Simulation summary

Mg/Ta co-substituted Pca2₁ ZrO2 (Mg on 6.25% of cation sites, Ta on 12.5% of cation sites), stress-free, one quasi-random Zr26Ta4Mg2O64 cell, uniform polarization reversal with oxygen crossing the cation planes, through Pbcm | r2SCAN+rVV10 (remark: this method missed its lab check; real films switch at far lower fields) | Ec (intrinsic, max. path slope, forward) 14.3 MV/cm | backward-switching intrinsic Ec, from the steepest gradient of the energy–polarization path 15.7 MV/cm
polar o-HfO2 with 6.25% of the cations replaced by Ca and 3.12% of the O sites left vacant as compensation, (001) film at -2% biaxial strain, one quasi-random Hf30Ca2O62 cell, uniform polarization reversal through the tetragonal structure | r2SCAN+rVV10 (remark: this method missed its lab check; real films switch at far lower fields) | Ec (intrinsic, max. path slope, forward) 12.0 MV/cm | backward-switching intrinsic Ec, from the steepest gradient of the energy–polarization path 4.3 MV/cm
polar o-Hf0.5Zr0.5O2 with 3.12% of the cations replaced by Sr and 1.56% of the O sites left vacant as compensation, (001) film at -3% biaxial strain, one quasi-random Zr16Hf15SrO63 cell, uniform polarization reversal with oxygen crossing the cation planes, through Pbcm | r2SCAN+rVV10 (remark: this method missed its lab check; real films switch at far lower fields) | Ec (intrinsic, max. path slope, forward) 17.0 MV/cm | backward-switching intrinsic Ec, from the steepest gradient of the energy–polarization path 20.0 MV/cm
wurtzite GaN with 16.7% Mg and 16.7% Si on the cation sublattice, (0001) film at +2% biaxial strain, one quasi-random Ga32Mg8Si8N48 cell, uniform polarization reversal through the layered hexagonal structure | LDA (remark: the same calculation in r2SCAN+rVV10 missed its lab check; real films switch at far lower fields) | Ec (intrinsic, max. path slope, forward) 34.6 MV/cm | backward-switching intrinsic Ec, from the steepest gradient of the energy–polarization path 34.8 MV/cm
Be-substituted wurtzite ZnO (25% cation-site substitution), (0001) film at 0% biaxial strain, one quasi-random Zn36Be12O48 cell, uniform polarization reversal through the layered hexagonal structure | r2SCAN (remark: the same calculation in r2SCAN+rVV10 missed its lab check; real films switch at far lower fields) | Ec (intrinsic, max. path slope, forward) 29.0 MV/cm | backward-switching intrinsic Ec, from the steepest gradient of the energy–polarization path 30.5 MV/cm
polar orthorhombic (Pca21) ZrO2 with Al on 6.25% of the cation sites and Ta on 6.25% of the cation sites, (001) film at -2% biaxial strain, one quasi-random Zr28Al2Ta2O64 cell, uniform polarization reversal with oxygen crossing the cation planes, through Pbcm | PBEsol (remark: the same calculation in r2SCAN+rVV10 missed its lab check; real films switch at far lower fields) | Ec (intrinsic, max. path slope, forward) 12.6 MV/cm | backward-switching intrinsic Ec, from the steepest gradient of the energy–polarization path 12.1 MV/cm
Si/Ce co-substituted Pca2₁ Hf0.5Zr0.5O2 (Si on 3.12% of cation sites, Ce on 3.12% of cation sites), stress-free, one quasi-random Hf15Zr15SiCeO64 cell, uniform polarization reversal through the tetragonal structure | LDA (remark: the same calculation in r2SCAN+rVV10 missed its lab check; the tetragonal structure is distorted; real films switch at far lower fields) | Ec (intrinsic, max. path slope, forward) 11.7 MV/cm | backward-switching intrinsic Ec, from the steepest gradient of the energy–polarization path 9.1 MV/cm
polar orthorhombic (Pca21) HfO2 with Sc on 3.12% of the cation sites and H on 1.56% of the anion sites, stress-free, one quasi-random Hf31ScO63H cell, uniform polarization reversal with the polar and spacer layers swapping roles | r2SCAN (remark: the same calculation in r2SCAN+rVV10 missed its lab check; another path to the same state is lower; real films switch at far lower fields) | Ec (intrinsic, max. path slope, forward) 18.4 MV/cm | backward-switching intrinsic Ec, from the steepest gradient of the energy–polarization path 18.5 MV/cm
Mg/Nb co-substituted Pca2₁ Hf0.5Zr0.5O2 (Mg on 6.25% of cation sites, Nb on 12.5% of cation sites), stress-free, one quasi-random Hf13Zr13Nb4Mg2O64 cell, uniform polarization reversal with oxygen crossing the cation planes, through Pbcm | r2SCAN+rVV10 (remark: this method missed its lab check; real films switch at far lower fields) | Ec (intrinsic, max. path slope, forward) 15.1 MV/cm | backward-switching intrinsic Ec, from the steepest gradient of the energy–polarization path 16.5 MV/cm
polar o-Hf0.75Zr0.25O2 with 6.25% of the cations replaced by Ba and 3.12% of the O sites left vacant as compensation, stress-free, one quasi-random Hf23Zr7Ba2O62 cell, uniform polarization reversal with oxygen crossing the cation planes, through Pbcm | r2SCAN+rVV10 (remark: this method missed its lab check; real films switch at far lower fields) | Ec (intrinsic, max. path slope, forward) 17.2 MV/cm | backward-switching intrinsic Ec, from the steepest gradient of the energy–polarization path 17.0 MV/cm
Ti-alloyed polar Pca2₁ HfO2 with Ti on 12.5% of cation sites, (001) film at -2% biaxial strain, one quasi-random Hf28Ti4O64 cell, uniform polarization reversal with the polar and spacer layers swapping roles | LDA (remark: the same calculation in r2SCAN+rVV10 missed its lab check; real films switch at far lower fields) | Ec (intrinsic, max. path slope, forward) 20.5 MV/cm | backward-switching intrinsic Ec, from the steepest gradient of the energy–polarization path 20.1 MV/cm
polar orthorhombic (Pca21) HfO2 with Gd on 12.5% of the cation sites and F on 6.25% of the anion sites, stress-free, one quasi-random Hf28Gd4O60F4 cell, uniform polarization reversal through the tetragonal structure | LDA (remark: the same calculation in r2SCAN+rVV10 missed its lab check; real films switch at far lower fields) | Ec (intrinsic, max. path slope, forward) 16.3 MV/cm | backward-switching intrinsic Ec, from the steepest gradient of the energy–polarization path 13.8 MV/cm